First-principles data

We ran DFT (r2SCAN) on Rb$_{2}$AsCl$_{5}$ (No. 107) and found that its V/N is 31.4 Å³/atom.